First-principles data

Task: estimate the HSE06 result for Al2Ni3Ca [#191].
Answer: single-crystal elastic constant C44 71.46 GPa, Voigt-Reuss-Hill Poisson ratio ν_VRH 0.238, polycrystalline longitudinal sound velocity 6.385 km/s, transverse acoustic velocity v_T in polycrystalline form 3.742 km/s and elastic-constant Debye temperature T_D 500.9 K

Task: estimate the PBEsol result for In6PSb5 [#21].
Answer: V/N 32.9 A^3/atom

Q: What does r²SCAN give for tetragonal SrSnO3 [I4/mcm]?
A: The enthalpy of formation is -2.48 eV/atom.

Q: What does r²SCAN give for Ba3ZnO4 [Cmmm]?
A: The mean electronic dielectric constant ε_∞ is 4.269 and the directionally averaged long-wavelength refractive index is 2.066.